DFT results

Compound, Space group, Case, Functional, Remark, Result
β-Si3N4(0001) with 6.0 NH2 and 6.0 NH per nm², -, "band of the N-H stretch of weakly hydrogen-bonded NH bonded to two Si (one mode per cell) at the reacting site before the step N-H* + SiMe3Cl → N-SiMe2Cl* + CH4, 1.5 nm² cell", DFT (PBEsol), "not checked against measurements; rough, from few k-points", sum of the two in-plane components of the infrared intensity per cell 420 km/mol
H interstitial in amorphous In-Ga-Zn-O (In:Ga:Zn = 1:1:4), -, "156-atom sample no. 4, Fermi level at the conduction band minimum, against ½H2", HSE06 (relaxed in HSE06), "a learned potential made the glass; the activation energy is too high, to judge by measurements", "sum of the lowest formation energy and the long-range migration barrier, charge +1 0.34 eV"
gold, "Fm-3m, #225", Mo_{Au} defect, r2SCAN meta-GGA, -, "Ω_rel (supercell size: 216 sites) 0.0 Å3; distance from the point-defect atom to the closest gold atom 2.90 angstrom; net atomic charge of the Mo defect atom from Bader analysis 1.07 e; m_loc(Mo defect), sign relative to the total moment of the cell 2.49 Bohr magnetons"
dimerized Si(100)-(2×1) with one terminal Si-Cl bond per dimer atom, -, "etch step (*Ge)2(*SiCl)SiCl + HCl(g) → (*Ge)(*SiCl)SiCl2 + *GeH (HCl breaking the Si-Ge back bond; Ge in place of two of the site's Si neighbours), 1.18 nm² cell", rev-vdW-DF2//r2SCAN+rVV10, not checked against measurements, reactant adsorption energy (negative if bound) -0.15 eV; energy of reaction (infinitely separated reactants to product) 0.24 eV
SiO2 in the amorphous state, -, "one Ne atom, at one cell's bottleneck, in a ring of 9 Si and 9 O atoms, centred 2.62 Å from the nearest atom of the undisturbed glass, closest contact Ne to O 2.69 Å", r2SCAN+rVV10, not checked against measurements; a learned potential made the glass, "gas permeation barrier, taken as the maximum insertion energy along the easiest path through the glass with respect to the free gas -0.05 eV; energy barrier for diffusion along the easiest path through the glass (highest point minus lowest-energy site) 0.09 eV; ZPE-corrected minus uncorrected permeation barrier 0.01 eV"
amorphous InGaZnO4, -, nearest metal to an H on metal at interstitial H (charge -1), LAK ΔSCF on r2SCAN geometries, "not checked against measurements; a learned potential made the glass; without the cell's charged background, about 0.2 eV higher per unit of positive charge; some sites include a lasting rearrangement of the glass; most sites probably have a lower form", "In 3d XPS binding-energy shift from the element's average in the defect-free film (mean over 16 In-occupied sites) -0.05 eV; lower end of the range of In 3d binding-energy shifts ΔE_b at 16 In sites (zero at the In mean of the film without defects) -0.49 eV; E_b(In 3d, highest of 16 In sites) − E_b(In 3d, defect-free film mean) 0.24 eV; In 3d core-level binding energy shift relative to the In average in the defect-free film, averaged over the 8 sites bonded to 4 O and 1 H 0.04 eV; In 3d core-level binding energy shift relative to the In average in the defect-free film, averaged over the 8 sites bonded to 5 O and 1 H -0.13 eV; Zn 2p XPS binding-energy shift from the element's average in the defect-free film (mean over 30 Zn-occupied sites) -0.06 eV"
"HfO2:Al,Ta (6.25 and 6.25 cat%, respectively) in the monoclinic P21/c phase", -, "clamped to the polar phase's (001) plane at -2% biaxial strain, in its own lowest orientation, one quasi-random Hf28Al2Ta2O64 cell", r2SCAN+rVV10, -, CN_eff(Al) 5.5; mean Al bond length 1.936 angstrom; CN_eff(Hf) 6.6; mean Hf bond length 2.105 angstrom; CN_eff(Ta) 6.6; mean Ta bond length 2.027 angstrom
the gas-phase dissociative electron attachment e⁻ + GeMe3(NC4H8) → GeMe3 + NC4H8⁻, -, ligand: pyrrolidino, ωB97M-V//ωB97X-D3(BJ), not checked against measurements, thermochemical reaction threshold ΔE(0 K) 2.72 eV
clean amorphous Al2O3 surface, -, "C atom (in C2H6Al; bonded to 3 H and Al, and to Al of the surface) of reacted AlMe2Cl (split into C2H6Al (on Al and O) and Cl (on Al)), coverage 0.90 per nm²", r2SCAN ΔSCF on r2SCAN+rVV10 geometries, "not checked against measurements; one small patch, and a learned potential made the glass; other products may be lower", C 1s CLS (reference: C bonded to 3 H and Al in AlMe2Cl gas) 0.64 eV; initial-state part of the C 1s shift (relative to C bonded to 3 H and Al in gaseous AlMe2Cl) 1.55 eV; final-state (screening) part of the C 1s shift (relative to C bonded to 3 H and Al in gaseous AlMe2Cl) -0.91 eV
the reaction Al(CH3)BrCl* → AlBrCl* + CH3* on Al-terminated γ-TiAl(110), -, -, optB88-vdW//rev-vdW-DF2, this method puts whole depositions too far uphill, Δ_rE for separately adsorbed species 0.30 eV
BCl3 on an a-HfO2 slab with a surface density of 6.7 F per nm², -, "coverage 0.84 per nm², intact", r2SCAN+rVV10, "one small patch, and a learned potential made the glass; the surface is metastable, as it has a lower form", "E_def,surf 0.98 eV; adsorbate deformation energy 1.93 eV; interaction energy (E_int) of the distorted fragments, adsorbate and surface -4.43 eV; dispersion component of the adsorption energy from the nonlocal correlation functional -0.47 eV; change in zero-point energy upon adsorption 0.03 eV; highest harmonic wavenumber of the adsorbate 944 cm⁻¹"
gaseous MoO2Cl(OH), -, name: chloro(hydroxo)dioxomolybdenum, CCSD(T)//ωB97X-D3(BJ), not checked against measurements, vertical ionization potential 11.88 eV; adiabatic IP 11.42 eV; vertical electron affinity 0.94 eV; adiabatic electron affinity E_ea 2.06 eV; vertical detachment energy of the anion 2.80 eV
"amorphous mixed oxide of indium, gallium and zinc in the atomic proportions 3:1:2", -, "In atom (bonded to 6 O; 2.71 Å from the defect) at interstitial H (charge -1; as a hydroxyl; nearest metals Zn at 2.2 Å, In at 2.5 Å, In at 2.7 Å, Ga at 3.3 Å and Ga at 3.3 Å)", HSE06 on r2SCAN geometries, "such values missed their lab check, which had only other elements; a learned potential made the glass; the structure isn't a minimum in HSE06; it may ionize in a larger cell; metals trap two of the electrons, and in HSE06 such forms are almost never as stable as charge +1; includes a lasting rearrangement of the glass", C_Q (e²qQ/h) of ¹¹⁵In -221 MHz
"initially bare Ru(0001), after adsorbing 7.9 S per nm²", -, "removal of one surface atom as Ru(g), 0.76 nm² cell", RPBE//r2SCAN+rVV10, not checked against measurements; an upper bound, "E_removal (easiest site found, any ligands from the surface) 7.08 eV"
elementary step CH2C(N)CH2O* + * → CH2C(N)CHO* + H* on Cu(111), -, -, r2SCAN+rVV10//rev-vdW-DF2, the same calculation in rev-vdW-DF2 missed its lab check, barrier height from the adsorbed reactant to the transition state 1.03 eV
C, Fd-3m, "Cu on C's site, neutral, 3 unpaired electrons, 1e20 defects/cm³", PBEsol (partly with r2SCAN force constants) + T-matrix and Boltzmann transport, "the same calculation in r2SCAN missed its lab check; leaves out scattering by the defect's spin or reorientation; from a small supercell, whose images affect the defect strongly", lattice thermal conductivity κ_L at 200 K 946 W/mK; lattice thermal conductivity κ_L at 400 K 518 W/mK; lattice thermal conductivity κ_L at 600 K 438 W/mK